{"formula": "Tl2Se", "sg": "P63/mmc", "case": "pressurized to 0.5 GPa", "xc": "DFT (PBE)", "remark": "without LO-TO splitting", "highest-frequency Γ mode without LO–TO splitting [cm-1]": 90}